First-principles data

[r2SCAN+rVV10] Al₆NaSb₇Te₈Cl₂₄ (P1): shear modulus μ = 6 GPa, Young's modulus E = 17 GPa
[r2SCAN] Zr₃NaN₄ (R3̄m): shear modulus μ = 102 GPa, Young's modulus E = 253 GPa
[r2SCAN] AlZr₄N₂ (Cmcm): shear modulus μ = 100 GPa, Young's modulus E = 250 GPa
[r2SCAN] Al₂CTe (I4̄2d): shear modulus μ = 60 GPa, Young's modulus E = 148 GPa
[r2SCAN] IrGd (Cmcm): shear modulus μ = 35 GPa, Young's modulus E = 96 GPa
[r2SCAN] Mg₃N₂ (Pn3̄m): shear modulus μ = 89 GPa, Young's modulus E = 211 GPa
[r2SCAN] In3Se2S2 (R-3m): shear modulus μ = 14 GPa, Young's modulus E = 37 GPa
[r2SCAN] InRh₃Y₂ (P3̄m1): shear modulus μ = 46 GPa, Young's modulus E = 124 GPa
[r2SCAN+U] PbZnVO₅H (P2₁2₁2₁): shear modulus μ = 38 GPa, Young's modulus E = 100 GPa
[r2SCAN] Ca5Ni2Sb (I4/mcm): shear modulus μ = 20 GPa, Young's modulus E = 51 GPa
[r2SCAN+rVV10] CdAg₂SiTe₃Se (Cm): shear modulus μ = 14 GPa, Young's modulus E = 38 GPa
[r2SCAN] tetragonal Nb₅Ge₃: shear modulus μ = 102 GPa, Young's modulus E = 260 GPa